DFT results

According to PBE, ordered Ta0.5Nb0.5 (space group #65) has a bulk modulus of 183 GPa.